## triclinic RbH2I3O9 in P1, vacant Rb site, Wyckoff site 1a, x = 0, y = 0, z = 0
r2SCAN with HSE06 band edges results
remark: further charges may be stable
number of unpaired electrons (q = 0): 1
number of unpaired electrons (q = -1): 0.00

## rhombohedral Zn4Se3S in R3m, S interstitial
r2SCAN with HSE06 band edges results
number of unpaired electrons (q = +1): 1
number of unpaired electrons (q = 0): 0.00
number of unpaired electrons (q = -2): 0.00

## rhombohedral IrF3 (iridium trifluoride) in R-3c, substitutional S impurity at the F site
r2SCAN with HSE06 band edges results
number of unpaired electrons (q = +1): 0.00
number of unpaired electrons (q = 0): 1
number of unpaired electrons (q = -1): 0.00

## tetragonal Ag2CdO4 in I4_1/a, substitutional F impurity at the O site
r2SCAN with HSE06 band edges results
remark: further charges may be stable
number of unpaired electrons (q = +1): 0.00
number of unpaired electrons (q = 0): 1

## BaS3 in P-421m, Se on S's site, site 2c at 0 0.5 0.21
r2SCAN+rVV10 with HSE06 band edges results
remark: further charges may be stable
number of unpaired electrons (q = +1): 1
number of unpaired electrons (q = 0): 0.00

## BiCuW2O8 in P-1, Nb on W's site
r2SCAN with HSE06 band edges results
remark: further charges may be stable
number of unpaired electrons (q = 0): 1
number of unpaired electrons (q = -1): 0.00

## Bi6WO12 in R-3, V on W's site
r2SCAN+rVV10 with HSE06 band edges results
number of unpaired electrons (q = -1): 0.00
number of unpaired electrons (q = -2): 1

## Si2Se3S in Cm, F on Se's site, site 2a at 0.12 0 0.35
r2SCAN+rVV10 with HSE06 band edges results
number of unpaired electrons (q = +1): 0.00
number of unpaired electrons (q = 0): 1
number of unpaired electrons (q = -1): 0.00

## 2H-tin disulfide in P-3m1, interstitial H atom
r2SCAN+rVV10 with HSE06 band edges results
remark: further charges may be stable
number of unpaired electrons (q = +1): 0.00
number of unpaired electrons (q = 0): 1

## titanite (calcium titanium silicate) in C2/c, substitutional P impurity at the Si site
r2SCAN with HSE06 band edges results
remark: further charges may be stable
number of unpaired electrons (q = +1): 0.00
number of unpaired electrons (q = 0): 1

## orthorhombic KNb3O8 (potassium triniobate) in Cmcm, substitutional N impurity at the O site, 4c site (0, 0.28, 0.25)
r2SCAN with HSE06 band edges results
number of unpaired electrons (q = +1): 2
number of unpaired electrons (q = 0): 1
number of unpaired electrons (q = -1): 0.00

## orthorhombic Ba4RhSbO8 in Cmmm, Rh-on-Sb antisite defect
r2SCAN with HSE06 band edges results
remark: further charges may be stable
number of unpaired electrons (q = 0): 2
number of unpaired electrons (q = -1): 1
number of unpaired electrons (q = -2): 0.00

## orthorhombic P4ON6 in Pnnm, vacant O site
r2SCAN with HSE06 band edges results
remark: further charges may be stable
number of unpaired electrons (q = +2): 0.00
number of unpaired electrons (q = 0): 0.00
number of unpaired electrons (q = -1): 1
number of unpaired electrons (q = -2): 0.00

## skutterudite iridium triphosphide, substitutional O impurity at the P site
r2SCAN with HSE06 band edges results
number of unpaired electrons (q = 0): 1
number of unpaired electrons (q = -1): 0.00

## tetragonal NaS2 (sodium tetrasulfide) in I-42d, vacant Na site, on the 8d position, fractional coordinates 0.27, 0.25, 0.12
r2SCAN with HSE06 band edges results
remark: further charges may be stable
number of unpaired electrons (q = 0): 1
number of unpaired electrons (q = -1): 0.00

## orthorhombic Ba2SrO3 in Immm, vacant O site, Wyckoff position 4j (0.5, 0, 0.15)
r2SCAN with HSE06 band edges results
remark: further charges may be stable
number of unpaired electrons (q = +2): 0.00
number of unpaired electrons (q = +1): 1